According to r2SCAN+rVV10, poitevinite (CuSO4·H2O) has an E_hull of 0.0 meV/atom, an atomisation energy per atom of 4.13 eV atom⁻¹ and a theoretical density of 3.42 g cm⁻³.

According to r2SCAN+rVV10, thallium silver neptunium selenide (Tl2Ag2NpSe4) [C2/m, monoclinic] has a 5f-projected electron count per Np site in the occupied bands of 4.0, a mean energy of the filled neptunium 5f states measured from the valence band edge of -0.97 eV, a 4p-projected electron count per Se site in the occupied bands of 4.5 and a mean energy of the filled selenium 4p states measured from the valence band edge of -2.33 eV.

According to r2SCAN+U, CoSb(PO4)2 [P-1] has a hole effective mass at 18° from [1−10] of 7.0 m_e and a hole effective mass at 20° from [110] of 20 m_e.

According to DFT (r2SCAN), Sr2AuZn [Amm2] has a ħω_p of 3.82 eV, a Fermi velocity vF (rms) of 5.18 ×10⁵ m/s, a ρλ of 20.2 ×10⁻¹⁶ Ω m², an ωp,min of 2.96 eV, a highest plasma frequency ωp in any direction of 4.57 eV and a ρλ product along the best axis of 15.6 ×10⁻¹⁶ Ω m².

According to DFT (r2SCAN), the Sc-Ti-Ru compound ScTi5Ru6 [Immm, orthorhombic] has an interband ε2 at 3 eV of 28 and an interband ε2 at 5 eV of 14.

According to r2SCAN+U, potassium vanadium fluoride (K2VF5) [Immm, orthorhombic] has an average atomic basin volume of potassium from Bader analysis of 20.0 Å³, an average atomic basin volume of vanadium from Bader analysis of 7.8 Å³ and an average atomic basin volume of fluorine from Bader analysis of 16.2 Å³.

At the r2SCAN+rVV10 level, Rb3NpPu2Se6 [C2/m] shows a 5f-projected electron count per Pu site in the occupied bands of 5.3, a mean energy of the filled plutonium 5f states measured from the valence band edge of -0.80 eV, a 4p-projected electron count per Se site in the occupied bands of 4.7 and a mean energy of the filled selenium 4p states measured from the valence band edge of -2.55 eV.

According to DFT (r2SCAN), tetragonal Y2Ge2O7 has an E(VB) − E(VB−1) of 0.00 eV.

At the DFT (r2SCAN) level, MgZr2Zn3 [P4/mmm] shows a principal component of the electric field gradient at the magnesium site of 0.09 ×10²¹ V/m², an electric field gradient asymmetry η at the magnesium nucleus of 0.00, a magnitude of the Mg quadrupole coupling constant of 0.425 MHz and a highest ν_NQR(Mg) of 0.127 MHz.

According to r2SCAN+rVV10 shifted to the HSE06 gap, orthorhombic ReF6 has a static refractive index n(0) of 1.75, a high-frequency relative permittivity of 3.06, a refractive index at 589 nm of 1.30, a static electronic birefringence of 0.054, a Δn at 589 nm of 0.377 and a direct absorption onset at α = 1 μm⁻¹ of 1.83 eV.

At the r2SCAN+U level, bismuth plutonium oxide (Bi6PuO12) [P-1, triclinic] shows a net spin moment of 0.1 μB/atom.

At the r2SCAN+rVV10 level, KBi2Cl8 [Cmmm] shows an interband ε2 at 3 eV of 0.07 and an interband ε2 at 5 eV of 7.9.

According to r2SCAN+rVV10, rubidium cadmium tin chloride (Rb2CdSnCl6) [R-3, rhombohedral] has a me* in the ab plane of 0.40 m_e and an electron effective mass along c of 0.45 m_e.

At the DFT (r2SCAN) level, the Nb-Ir compound Nb8Ir [I4/mmm, tetragonal] shows an interband ε2 at 3 eV of 17 and an interband ε2 at 5 eV of 18.

At the DFT (r2SCAN) level, MgZnIn [P63/mmc] shows a density of states at the Fermi energy of 0.33 per eV per atom.

According to DFT (r2SCAN), the Mg-Pd-In compound Mg3Pd2In9 [Immm, orthorhombic] has a principal component of the electric field gradient at the palladium site of 2.42 ×10²¹ V/m², an electric field gradient asymmetry η at the palladium nucleus of 0.53, a magnitude of the Pd quadrupole coupling constant of 38.6 MHz and a highest ν_NQR(Pd) of 11.0 MHz.